DFT results

harmonic transition-state theory on r2SCAN+rVV10//rev-vdW-DF2 gives the reaction Rh(acac)(cod)* + O* → Rh(cyclo[CH2CH2CHCHCH2CHCHCH])(acac)* + OH* on Rh(211) (acac: acetylacetonate, cod: 1,5-cyclooctadiene) (remark: the same calculation in rev-vdW-DF2 missed its lab check on barriers; an adsorbate's ring lies on the surface, and has nearly left its metal; the barrier may be far too high, as the path may not begin at the reactant's lowest pose; the slab's lower magnetic state isn't used) a log10 of the backward rate constant in s⁻¹ (300 °C, per site at unit coverages) of -9.7.
harmonic transition-state theory on rev-vdW-DF2 gives the reaction Ru(Me-amd)2(CO)2* → Ru(Me-amd)(CO)2* + Me-amd* on Ru(0001) (Me-amd: N,N'-dimethylacetamidinate) (remark: this method missed its lab check on barriers; a ligand is bound by another atom than usual; DFT didn't follow the whole path) a log10 of the backward rate constant in s⁻¹ (300 °C, per site at unit coverages) of 4.1.
harmonic transition-state theory on rev-vdW-DF2 gives the reaction Mo(CH2CHCH2)Cp(CO)2* + O* → Mo(CH2CHCH2)Cp(CO)* + CO2* on Mo(111) (remark: this method missed its lab check on barriers; an adsorbate's ring lies on the surface, and has nearly left its metal; the barrier may be far too high, as the path may not begin at the reactant's lowest pose; only an estimate, as no saddle converged) a log10 of the backward rate constant in s⁻¹ (300 °C, per site at unit coverages) of -2.2.